DFT results

Compound; Symmetry; Case; Theory; Result
NiSi; Pnma; Al-O pair (Al on Si's site and O off-centre on a vacant Ni site), MnP type structure, 96-site supercell; r2SCAN; Al–O interatomic distance (most energetically favourable geometry identified) 1.85 Å
the intermediate in the aqueous cleavage of the Al-O bond of Al(OH)2(H2O)-OAl(OH)2(H2O) (a cluster model of Al2O3) by H2SO4; -; "3 further explicit waters, etchant at 1 mol/L, its parts already together, a path on which the metal first binds the new group; at this point: with the bond whole and a new group other than water on the metal"; B3LYP-D4/C-PCM; d(Al–O) for the bond to the leaving group 1.866 Å